DFT results

* Cd$_4$ZnSe$_5$ (space group #119): PET-OMat-S+D3(BJ) (machine-learned potential) elastic stiffness constant C$_{44}$ 23.00 GPa, Voigt-Reuss-Hill Poisson ratio ν$_{VRH}$ 0.360, v$_L$ (polycrystal) 3.651 km s⁻¹, polycrystalline shear wave velocity 1.709 km s⁻¹, Debye temperature from elastic wave velocities 190.0 K
* InGaAl2AsPSb2 (space group P1): LDA hole effective mass (harmonic mean over directions) 0.141 m0, ω$_{max}$(Γ) of the simulation cell 374.3 cm⁻¹